First-principles data

optB86b-vdW run on 3-layer stack of GaSe in AbbA BccB AbbA stacking, stacking sequence read from the bottom up, capital letters denote anions (remark: not checked against measurements) finished: cell parameter a (kept at the isolated-layer value) = 3.773 angstrom, interlayer binding energy per interface = 18.71 meV/Å², potential step (top vacuum minus bottom vacuum) = 0.0 mV, out-of-plane dipole moment per unit area P_2D (positive upward) = 0.000 pC/m
ωB97M-V//ωB97X-D3(BJ) run on gaseous NbOCl3, name: trichlorooxoniobium (remark: not checked against measurements) finished: vertical ionization potential = 12.13 eV, adiabatic ionization energy (AIE) = 11.64 eV, vertical EA = 1.73 eV, adiabatic electron affinity EA_ad = 2.33 eV, vertical detachment energy of the anion = 2.80 eV
HSE06-D3(BJ)//r2SCAN+rVV10 run on CuCl2(001) facet, reaction Cu* + 2 Cl* + N2H4(g) → Cu vacancy + CuCl2(N2H4)(g) at a top Cu atom (originally bonded to 4 Cl), 1.67 nm² surface cell (remark: not checked against measurements; a lower magnetic state may exist; its electronic state is in doubt) finished: ΔE_overall per atom removed = 2.24 eV
LAK + Landauer transport run on fcc Rh(111)/Si (3.6 atoms/nm²)/fcc Rh(111) interface, bottom layer named first, in-plane close-packed rows parallel, upper lead aligned with lower lead (remark: the same calculation in r2SCAN missed its lab check on sharp joins of pure metals; an idealized interface; a lower structure may exist) finished: resistance-area product = 0.239 fΩ m², mean electron reflectivity = 34.6 %, areal Landauer conductance = 1.449 ×10¹⁵ S/m²